DFT results

Task: estimate the r2SCAN result for Ni₈Rh₆Zn in No. 2.
Answer: magnetisation 0.72 T and spin polarisation at Fermi level -49 %